Simulation summary

## W2MoSi6(100) slab (C2/m), 5.9 Å thick film
PBE results
mean nearest-neighbour distance: 2.435 angstrom
geometric slab thickness excluding atomic radii: 5.475 angstrom
smallest interatomic separation: 2.334 angstrom

## SrTe, (110) film, about 9 Å thick, with Ba for the outermost Sr
PBEsol results
mean nearest-neighbour distance: 3.289 angstrom
vertical height h between the lowest and highest atoms: 7.240 angstrom
distance from a substituted site to the nearest host atom in the film: 3.309 angstrom

## Li2Sr2CTe(100) slab (Pmn21), 6.2 Å thick film
PBEsol results
mean nearest-neighbour distance: 2.428 angstrom
geometric slab thickness excluding atomic radii: 6.342 angstrom
smallest interatomic separation: 1.295 angstrom

## half-Heusler LiCdAs (F-43m), (110) surface, 11.2 Å film
PBE results
mean nearest-neighbour distance: 2.705 angstrom
geometric slab thickness excluding atomic radii: 9.318 angstrom
smallest interatomic separation: 2.670 angstrom

## Mo(110) slab (Im-3m), 6.7 Å thick film
PBE results
mean nearest-neighbour distance: 2.670 angstrom
geometric slab thickness excluding atomic radii: 4.304 angstrom
smallest interatomic separation: 2.670 angstrom

## Sc2S2Se(100) slab (I-4m2), 7.6 Å thick film
LDA results
mean nearest-neighbour distance: 2.455 angstrom
geometric slab thickness excluding atomic radii: 6.181 angstrom
smallest interatomic separation: 2.312 angstrom

## ordered Hf0.5Zr0.25Ti0.25S2 (P2/m), 2D sheet, number of layers: 3
r2SCAN+D3(BJ) results
mean nearest-neighbour distance: 2.496 angstrom
vertical height h between the lowest and highest atoms: 14.64 angstrom
mean layer spacing: 5.843 angstrom

## TlGaTe2(101) slab (I4/mcm), 7.9 Å thick film
PBEsol results
mean nearest-neighbour distance: 2.740 angstrom
geometric slab thickness excluding atomic radii: 6.284 angstrom
smallest interatomic separation: 2.474 angstrom

## 3R-CuInO2(11-20) slab, 6.6 Å thick film
PBEsol results
mean nearest-neighbour distance: 1.889 angstrom
geometric slab thickness excluding atomic radii: 5.008 angstrom
smallest interatomic separation: 1.806 angstrom

## ordered CoGa0.5Al0.5(110) slab (P4/mmm), 4.0 Å thick film
PBEsol results
mean nearest-neighbour distance: 2.447 angstrom
geometric slab thickness excluding atomic radii: 2.431 angstrom
smallest interatomic separation: 2.441 angstrom

## PtNiZn2(110) slab (Pmmm), 4.3 Å thick film
PBEsol results
mean nearest-neighbour distance: 2.482 angstrom
geometric slab thickness excluding atomic radii: 2.520 angstrom
smallest interatomic separation: 2.438 angstrom

## α-LiGaO2(11-20) slab, 8.7 Å thick film
PBEsol results
mean nearest-neighbour distance: 1.947 angstrom
geometric slab thickness excluding atomic radii: 7.294 angstrom
smallest interatomic separation: 1.834 angstrom

## PtAs2, slab model of the (001) surface, t ≈ 11 Å, outermost As atoms replaced with Sb
PBEsol results
mean nearest-neighbour distance: 2.516 angstrom
vertical height h between the lowest and highest atoms: 9.040 angstrom
distance from a substituted site to the nearest host atom in the film: 2.642 angstrom

## AgCl, slab model of the (001) surface, t ≈ 11 Å, outermost Ag atoms replaced with Na
r²SCAN results
mean nearest-neighbour distance: 2.754 angstrom
vertical height h between the lowest and highest atoms: 8.463 angstrom
distance from a substituted site to the nearest host atom in the film: 2.735 angstrom

## Ni2MnFe(110) slab (P4/mmm), 7.4 Å thick film
PBE results
mean nearest-neighbour distance: 2.467 angstrom
geometric slab thickness excluding atomic radii: 6.111 angstrom
smallest interatomic separation: 2.441 angstrom

## LaNiZn(10-10) slab (P-62m), 6.2 Å thick film
PBEsol results
mean nearest-neighbour distance: 2.637 angstrom
geometric slab thickness excluding atomic radii: 4.857 angstrom
smallest interatomic separation: 2.500 angstrom